Cl6MnRe (#146) was studied in r²SCAN+U, where its volume equals 24 Å³/atom.
Within r²SCAN+U, MnO4Tc (#109) is found to have a net moment of 0.3 μB/atom.
Within r²SCAN+U, Cd2Co3O8 (P-1) is found to have an energy of formation of -1.1 eV/atom.
As measured, Rb2O (Fm-3m) has a density of 4 g/cm³. antifluorite rubidium monoxide (#225) was studied in HSE06, where its computed least direct gap equals 3.29 eV, its density equals 3.99 g/cm³ and its energy above competing phases equals -78 meV/atom.
Within r2SCAN, ScHf4Ga4Sb (Pmmn) is found to have a computed band gap of 0.0 eV.
Fe17Sc2 (#166) was studied in r2SCAN, where its net moment equals 2.3 μB/atom.
Li4S24Ti5V6 (#148) was studied in r2SCAN (remark: the magnetic order is undecided), where its net moment equals 0.2 μB/atom.
CuLi3O3 (#136) was studied in r²SCANh, where its volume equals 9 Å³/atom.